Calculated properties

## Mg2SO (space group Cmmm), +3.6% shear strain between [010] and [100]
DFT (PBEsol) results
energy relative to the unstrained cell: 0.827 meV/atom
shear stress: 0.434 GPa